Compound & Symmetry & Case & Functional & Remark & Result \\
\hline
ZrSnS2Se2 & - & Cl substituting for Se in a sheet, 25% Cl & GGA-PBE & doubtful: the k-mesh, or the interpolation on it, may be too coarse & WF 5.37 eV \\
ordered AlP$_{0.75}$As$_{0.25}$ & Amm2 & neutral antisite P on the As sublattice (PAs), under -1.2% of biaxial strain in the (001) plane, 32-atom cell, from the pure elements & LDA & - & formation enthalpy -0.35 eV \\